## S substituting for Co at the coincidence interface of Si-terminated CoSi2(111) with Ta-terminated WC-type TaN(0001), substituting on the most open Co site, one solute atom per 0.86 nm², matched at 7:12 surface cells, rotated by 10.9°, TaN strained by -2.2% and -2.2%
r2SCAN results
remark: not checked against measurements; an idealized interface, with no sites tried inside the TaN
segregation energy relative to a substitutional site in bulk CoSi2 (negative = favorable segregation): 0.02 eV